Simulation summary

At the PBEsol on rescaled r2SCAN geometries level, cleavage through a sheet of Mn on Cu sites in the (111) plane of Cu in Fm-3m (6.03 Mn per nm² or 1 per 3 primitive cells of the plane, neutral cell, cut between atomic planes 2.06 Å apart) (remark: the same calculation in r2SCAN missed its lab check) shows a change in relaxed ideal work of fracture per Mn atom (energy at the new surface minus that in the bulk, negative if embrittling) of 0.11 eV and a relative change in relaxed work of separation with respect to the pure crystal of 3.3 %.